formula & space group & case & functional & remark & result \\
\hline
polar orthorhombic HfO$_{2}$ & Pca2$_{1}$, No. 29 & hydrogen at an interstitial site neighboring a hafnium-site vacancy, charge -3, C1 symmetry, local vibrational mode: the highest of 2, mainly a stretch of O-H & r²SCAN & - & KE(defect H)/KE(mode) 0.94; mode kinetic energy fraction on O at 0.97 Å from the defect's H 0.06 \\
4H-SiC & P63mc & interstitial N next to interstitial N, 4H polytype, charge -2, Cs symmetry, local vibrational mode: the 5th highest of 6 found about its light atoms, in a phonon gap & r²SCAN & further local modes may be missing & mode KE fraction on one Si at 1.85 Å from defect N (higher of 2 values) 0.03; lower of the kinetic energy distribution (KED) fractions for the 2 silicon atoms 1.85 Å from the defect's nitrogen 0.02; squared amplitude of the normalized mass-weighted eigenvector on a nearby C atom (3rd largest value among 3 such atoms) 0.02 \\